DFT results

PBE run on orthorhombic Sn in Cmce, orthorhombic finished: calculated energy gap = 0.00 eV [measured: Sn (α, Fd-3m): band gap 0.0 eV (300 K)]
HSE06 run on orthorhombic Ta2O5 in Pmmn, orthorhombic, (001) biaxial strain, ε∥ = +2.25%, ε⊥ = 0 finished: calculated energy gap = 3.57 eV [measured: unstrained Ta2O5 (phase not stated): band gap 4.0 eV (approximate)]
PBEsol run on trigonal Ag2CuIn in P3m1, trigonal, +0.75% (0001) biaxial strain finished: unit-cell edge length a = 2.998 Å, length of lattice vector c = 17.54 Å, density = 9.589 g/cm^3, mean NN distance = 2.726 Å, minimum distance from Cu to its nearest neighbors = 2.469 Å, distance from Cu to its farthest first-shell neighbor = 2.998 Å
PW91 run on cubic RbTl2Bi in Fm-3m, cubic, same cell size and shape as KTl2Bi finished: electronic density of states near the Fermi level (within about 0.2 eV) = 0.203 states/eV per atom, Fermi-surface average of vF = 6.167 10⁵ m/s